Computed values

compound  space group  case  functional  E_vac − EF [eV]
CrMo  Cmmm, orthorhombic  (010) slab, 12.8 Å film  r²SCAN  4.62